Simulation summary

1. p(2×2) asymmetric-dimer reconstruction of clean Ge(100), surface Ge atom (bonded to 3 Ge, and to Si of the adsorbate; 0.5 Å below the adsorbate-free surface's top heavy atom) beside reacted SiH2I2 (split into H2ISi (on Ge) and I (on Ge)), adsorption density 0.78 nm⁻²: HSE06 ΔSCF on r2SCAN+rVV10 geometries (remark: its lab check passed, but had no case like this; a 3p hole stands in for the 3d one; other products may be lower) Ge 3d5/2 BE (vs. E_vac of the adsorbate-free surface, one-point calibration to experiment) 34.04 eV, Ge 3d5/2 core-level shift with respect to the substrate line 0.22 eV
2. Si0.5Ge0.5(100), with OH on each dimer's Si and H on its Ge, on alternate sides of the row, surface Ge atom (bonded to H, 2 Si and Ge; 1.6 Å below the surface's top heavy atom; one of 2 alike): HSE06 ΔSCF on r2SCAN+rVV10 geometries (remark: one random arrangement of the alloy; a 3p hole stands in for the 3d one) Ge 3d5/2 photoelectron peak position on a vacuum-referenced binding-energy scale calibrated with one experimental line 33.58 eV, Ge 3d5/2 core-level shift with respect to the substrate line 0.16 eV